Calculated properties

LDA run on ordered Ta1.5Nb0.5Au3 [Amm2, No. 38] (remark: doubtful: it includes the strain energy of another functional's geometry) finished: ΔE_mix vs. I4/mmm Nb2Au3 and I4/mmm Ta2Au3 = -1.794 meV atom⁻¹
LDA run on TaNbAu3 [Cmcm, No. 63] (remark: doubtful: it includes the strain energy of another functional's geometry) finished: ΔE_mix vs. I4/mmm Nb2Au3 and I4/mmm Ta2Au3 = -3.603 meV atom⁻¹